At the RPBE at r²SCAN's lattice level, Si on Hf's site next to Si on Hf's site in HfO2 (Pca21) (charge 0, C1 symmetry) shows a mean distance from Si to 2 O neighbours (for the defect's Si with the shorter distance to its nearest O, 96-site cell) of 1.715 Å and a mean distance from Si to 3 O neighbours (for the defect's Si with the longer distance to its nearest O, 96-site cell) of 1.766 Å.